DFT results

When a single F-for-O substitution in a low-density model of amorphous InGaZnO$_4$ at 5.53 g/cm³ (O site with Zn–O = 1.98 Å and In–O = 2.15, 2.40, 2.40 Å before defect formation) is calculated with HISS (remark: a learned potential made the glass; not checked against measurements; one site in one model), the charge-state transition level (+1/-1) under the CBM is -0.49 eV.